Computed values

Compound & Symmetry & System & Method & Result \\
\hline
Cd$_2$Zn$_2$Se$_3$Te & R3m & - & M06-SX & computed VBM–CBM gap 1.4 eV \\
HfTiPd4Al2 & P-6m2 & - & r2SCAN & volume 16 Å³/atom \\
HfZr$_2$S$_3$Se$_3$ & P3m1 & - & rVV10 & hole effective mass m$_h$* harmonically averaged over directions 0.357 m0; Hill shear modulus 23.48 GPa; isotropic Young's modulus in the Voigt–Reuss–Hill (VRH) scheme 58.26 GPa; single-crystal elastic constant C11 120.4 GPa; single-crystal elastic constant C12 26.37 GPa \\
Ca-Zn compound CaZn$_4$ & I4/mmm & - & LDA & density of states within about 0.2 eV of the Fermi energy 0.459 states/eV per atom \\
K$_2$MnCl$_4$Br$_2$ & I4/mmm & - & r2SCAN & wavenumber of the lowest-lying optical phonon at the Brillouin zone centre (negative if imaginary) -27.17 cm-1 \\
Fe4Pd3Pt & C222 & - & r2SCAN & ρ 11.09 g/cm³; ⟨d$_{NN}$⟩ 2.658 angstrom; lattice parameter along the a axis 5.317 angstrom; b-axis lattice constant 7.813 angstrom; c lattice constant 5.318 angstrom; average bond length from Pt to its 12 closest atoms 2.693 angstrom \\
CsYIn$_2$Br$_6$ (cesium yttrium indium bromide) & R3 & in the unit cell of CsLaIn$_2$Br$_6$ & HISS & wavenumber of the lowest-lying optical phonon at the Brillouin zone centre (negative if imaginary) 28.58 cm-1 \\
In$_2$Ga$_3$NAs$_4$ & R3m & +3% biaxial strain in (0001), no Poisson relaxation & AM05 & computed VBM–CBM gap 0.0 eV \\